Task: estimate the r²SCAN result for AgGa₃Sc₄ (P4/mmm).
Answer: absorptive part ε_2 of the interband dielectric function averaged from 800 to 2500 nm 27

Task: estimate the r²SCAN result for AlRhY₄Zn₂ (R3̄m).
Answer: calculated energy gap 0.0 eV

Q: What does r²SCAN give for Fe₈Hf₃Sn (R3m)?
A: The calculated energy gap is 0.0 eV.

Q: What does r2SCAN+U give for Ag₃Ni₃O₈Te (C2/m)?
A: The elastic constant C11 is 201 GPa, the elastic constant C12 is 68.8 GPa, the elastic constant C13 is 51.3 GPa, the elastic constant C22 is 201 GPa, the elastic constant C23 is 69.5 GPa and the elastic constant C33 is 279 GPa.

Q: What does r2SCAN+U+rVV10 give for O₂TeV (C2/m)?
A: The DOS(E_F) (with SOC) is 0.31 per eV per atom.

Task: estimate the r²SCAN result for LaRu₂Si₂Y (P4mm).
Answer: ρλ figure of merit along the worst transport axis 21.6 ×10⁻¹⁶ Ω m²

Task: estimate the r²SCAN result for Ba₃IrO₉RuYb (P6₃mc).
Answer: closest Ru–O contact distance 1.92 Å, closest Ir–O contact distance 1.97 Å, closest Yb–O contact distance 2.15 Å and closest Ba–O contact distance 2.89 Å

Q: What does r²SCAN give for Ca₂LaNi (Amm2)?
A: The closest La–Ni contact distance is 2.81 Å and the closest Ca–Ni contact distance is 3.03 Å.